Simulation summary

Calculations on an O atom (bonded to 1 In, 1 Ga and 1 Zn; 3.26 Å from the defect) at interstitial H (charge -1; as H on metal; nearest metals Zn at 1.7 Å, In at 1.8 Å, Ga at 3.0 Å, Zn at 3.0 Å and Ga at 3.5 Å) in InGaZnO₄ (amorphous, quench rate = 270 K/ps) with HSE06 on r2SCAN geometries (remark: such values missed their lab check; a learned potential made the glass; usually not the lowest form at this charge) yield a ¹⁷O QCC (C_Q) of 5.74 MHz.